Crystal  Symmetry  Theory  Result
AuPd3La3  C2/m, #12  r²SCAN  Au 5d orbital occupancy per atom 9.6; DOS-weighted average of E − E_F over occupied Au 5d states -5.12 eV
C17H15BrOS  P21  r2SCAN+rVV10  C 2p orbital occupancy per atom 2.8; band center ε_2p − E_VBM of occupied C states -5.13 eV; H 1s orbital occupancy per atom 0.7; band center ε_1s − E_VBM of occupied H states -5.69 eV; O 2p orbital occupancy per atom 4.1; band center ε_2p − E_VBM of occupied O states -5.79 eV
C26H24Br2CoN4O8  P-1, #2  r2SCAN+rVV10  N 2p orbital occupancy per atom 3.7; band center ε_2p − E_VBM of occupied N states -5.93 eV; H 1s orbital occupancy per atom 0.6; band center ε_1s − E_VBM of occupied H states -7.22 eV; Co 3d orbital occupancy per atom 7.2; band center ε_3d − E_VBM of occupied Co states -1.77 eV
PuU2O6  Immm, #71  r2SCAN+U  U 6d orbital occupancy per atom 1.4; band center ε_6d − E_VBM of occupied U states -5.12 eV; U 5f orbital occupancy per atom 2.7; band center ε_5f − E_VBM of occupied U states -1.25 eV; Pu 6d orbital occupancy per atom 1.3; band center ε_6d − E_VBM of occupied Pu states -5.03 eV